With r²SCAN, we obtain for LaCoZn intermetallic [C2/m, No. 12] a lowest spin-wave speed c_min of 27 km s⁻¹.
With r²SCAN, we obtain for Zr3Fe [C2/m] a lowest spin-wave speed c_min of 19 km s⁻¹.